the reaction Rh(MeCp)(chd)(g) + 12 H2O(g) → Rh(s) + C6H6(g) + 6 CO2(g) + 33/2 H2(g) (chd: 1,3-cyclohexadiene) was studied in ωB97M-V with measured sublimation enthalpies (remark: this method missed its lab check), where its ΔHr at 298 K equals 4.28 eV.
the reaction Al(N(CH3)2)(EtCp)* → Al(N(CH3)2)* + (EtCp)* on Al/Ru-terminated RuAl(110) was studied in rev-vdW-DF2 (remark: this method missed its lab check; an adsorbate's ring lies on the surface, and has nearly left its metal; the barrier may be far too high, as the top wasn't joined to the reactant; no saddle, as the path falls straight to the products), where its barrier along the proposed path, relative to the adsorbed reactant equals 0.29 eV.